When GeSn2Te3 (No. 164) is calculated with r²SCAN+rVV10, the enthalpy of formation is -0.2 eV atom⁻¹. When rhombohedral O3PbZr (No. 160) is calculated with vdW-DF-cx, the enthalpy of formation is -2.6 eV atom⁻¹. When FeO2 (No. 61) is calculated with r²SCAN+U, the enthalpy of formation is -1.1 eV atom⁻¹. When Cl4Cu2OTc (No. 83) is calculated with r²SCAN+rVV10, the enthalpy of formation is -0.8 eV atom⁻¹.